DFT results

* Mg2Zn2SiGeO8 in Cm: SCAN (remark: doubtful: it includes the strain energy of another functional's geometry) mixing energy relative to MgZnGeO4 and MgZnSiO4 in the C2/m structure 0.784 meV/atom